Calculated properties

ReNi8 (space group I4/mmm) was studied in DFT-LDA, where its mean density of states in a window of roughly ±0.2 eV centred on EF equals 1.230 states/eV per atom.
La2PdSi3 (space group No. 25) (+2% biaxial strain in the (001) plane) was studied in r2SCAN+SOC, where its mean density of states in a window of roughly ±0.2 eV centred on EF equals 0.395 states/eV per atom.